Task: estimate the DFT-PBE result for OsPtO4 in Cmmm.
Answer: density of states within about 0.2 eV of the Fermi energy 0.527 states/eV per atom